{"formula": "orthorhombic Si7C6Ge", "sg": "#44", "xc": "DFT (LDA)", "remark": "doubtful: it includes the strain energy of another functional's geometry", "E_form [eV/atom]": -0.04}
{"formula": "hexagonal ZnSnN2", "sg": "#187", "xc": "PBE+D3(BJ)", "E_form [eV/atom]": 0.73}
{"formula": "tetragonal Pb2ZrTiO6", "sg": "#123", "xc": "DFT (LDA)", "remark": "doubtful: it includes the strain energy of another functional's geometry", "E_form [eV/atom]": -2.64}
{"formula": "orthorhombic Cu4Mn4PAs3", "sg": "#38", "xc": "AM05", "remark": "not the ground state; doubtful: it includes the strain energy of another functional's geometry", "E_form [eV/atom]": -0.03}
{"formula": "tetragonal CaCuSe2", "sg": "#123", "xc": "DFT (PBEsol)", "E_form [eV/atom]": -0.89}
{"formula": "trigonal Co3Ag2Cu", "sg": "#156", "xc": "DFT (r2SCAN)", "remark": "doubtful: it includes the strain energy of another functional's geometry", "E_form [eV/atom]": 0.27}
{"formula": "rhombohedral Ti2Mo2C3", "sg": "#160", "xc": "DFT (r2SCAN)", "E_form [eV/atom]": -0.42}
{"formula": "monoclinic Y2GaAl3N6", "sg": "#8", "xc": "MACE-MPA-0 (machine-learned potential)", "E_form [eV/atom]": -1.19}
{"formula": "tetragonal ReCu", "sg": "#123", "xc": "DFT (PBE)", "E_form [eV/atom]": 0.39}
{"formula": "rhombohedral MoMn2Ni", "sg": "#166", "xc": "DFT (PBE)", "E_form [eV/atom]": 0.08}
{"formula": "orthorhombic ZnGeO2", "sg": "#36", "xc": "DFT (LDA)", "remark": "doubtful: it includes the strain energy of another functional's geometry", "E_form [eV/atom]": -1.43}
{"formula": "Cd5S2Se2Te", "sg": "R-3m", "xc": "DFT (PBEsol)", "E_form [eV/atom]": -0.44}
{"formula": "trigonal LaLuO3", "sg": "#156", "xc": "SevenNet-0 (machine-learned potential)", "E_form [eV/atom]": -3.51}
{"formula": "tetragonal Gd3Ag4Ge", "sg": "#140", "xc": "PBE+U", "E_form [eV/atom]": -0.33}
{"formula": "hexagonal Mn2RhCoGe2", "sg": "#187", "xc": "DFT (r2SCAN)", "remark": "doubtful: it includes the strain energy of another functional's geometry", "E_form [eV/atom]": -0.27}
{"formula": "NbSnS4", "case": "two-dimensional crystal", "xc": "PET-MAD-S 1.6 (machine-learned potential)", "E_form [eV/atom]": -0.62}
{"formula": "monoclinic Sc5In2N7", "sg": "#12", "xc": "DFT (PBEsol)", "E_form [eV/atom]": -1.42}
{"formula": "orthorhombic Mn2AlGa2", "sg": "#65", "xc": "MACE-MPA-0 (machine-learned potential)", "E_form [eV/atom]": -0.13}
{"formula": "monoclinic Ga8P7As", "sg": "#8", "xc": "PET-OMAD-S (machine-learned potential)", "E_form [eV/atom]": -0.26}
{"formula": "orthorhombic AlTaS4", "sg": "#65", "xc": "SevenNet-0 (machine-learned potential)", "E_form [eV/atom]": -0.88}
{"formula": "SnCu3Hf4O12", "sg": "Im-3", "xc": "DFT (PBEsol)", "E_form [eV/atom]": -2.42}
{"formula": "rhombohedral In4AlP2Sb3", "sg": "#160", "xc": "DFT (LDA)", "remark": "doubtful: it includes the strain energy of another functional's geometry", "E_form [eV/atom]": -0.08}
{"formula": "VMo2CrN4", "sg": "P-6m2", "xc": "DFT (PBEsol)", "E_form [eV/atom]": -0.84}
{"formula": "orthorhombic GeSiO4", "sg": "#65", "xc": "DFT (LDA)", "E_form [eV/atom]": -2.59}